DFT results

* cubic CaEu3Sb3Te (Pm-3m): r2SCAN meta-GGA enthalpy of formation -1.24 eV per atom
* KPtTaTe3 (C2/m), no spin: r2SCAN meta-GGA enthalpy of formation -0.64 eV per atom
* monoclinic Th2ZrO6 (Cm): HSE06 hybrid DFT enthalpy of formation -3.81 eV per atom
* monoclinic LiV4O8 (Pm): r2SCAN+U enthalpy of formation -2.45 eV per atom
* monoclinic HfTaO3N (Pc): HSE06 hybrid DFT enthalpy of formation -2.73 eV per atom
* orthorhombic NaFe3Ge2O8 (Pmna): r2SCAN+U enthalpy of formation -1.79 eV per atom
* tetragonal double perovskite Sr2CdWO6 (I4/m): r2SCANh enthalpy of formation -2.60 eV per atom
* hexagonal Sr2(NO3)(OH)3 (P-62m): DFT (PBE) enthalpy of formation -1.57 eV per atom
* orthorhombic Na2Ir2SnC (Immm): r2SCAN meta-GGA enthalpy of formation 0.07 eV per atom
* orthorhombic PdGeS (Pca2_1): r2SCAN+rVV10 enthalpy of formation -0.51 eV per atom
* monoclinic Ni3Sb2S2 (C2/m): r2SCAN meta-GGA enthalpy of formation -0.33 eV per atom
* monoclinic Cs2MnF5 (C2): r2SCAN+U+rVV10 enthalpy of formation -3.01 eV per atom